Simulation summary

At the r²SCAN+rVV10 level, melt-quenched amorphous Se₆₂Ge₂₅Ga₁₃ (remark: a learned potential made the glass) shows a harmonic specific heat at 100 K of 0.220 J/g·K, a harmonic specific heat at 150 K of 0.267 J/g·K, a harmonic specific heat at 200 K of 0.290 J/g·K, a harmonic specific heat at 250 K of 0.302 J/g·K, a harmonic specific heat at 300 K of 0.309 J/g·K and a harmonic specific heat at 400 K of 0.317 J/g·K. At the r2SCAN level, a-Fe₆₇Zr₁₉Si₁₄ (remark: a learned potential made the glass) shows a mass density (ρ) of 6.988 g/cm3, a ⟨CN⟩ of 12.31, a bond length averaged over all bonds of 2.694 Å and a formation energy per atom of -0.094 eV/atom.